heavily antimony-doped In2O3 (Ia-3) with 6.25% indium-site substitution (1.9×10²¹ cm⁻³), ordered array of neutral impurities, 6 nearest-neighbor O, pure host's r2SCAN lattice, spin-orbit coupling neglected by r2SCAN (remark: not checked against measurements) -> calculated mean energy of the Sb s level in the gap (above the valence band edge) 2.12 eV, calculated bottom of the Sb s level in the gap (above the valence band edge) 1.90 eV, calculated top of the Sb s level in the gap (above the valence band edge) 2.26 eV, filling of the Sb s level in the gap 100 %, share on Sb of the Sb s level in the gap 30 %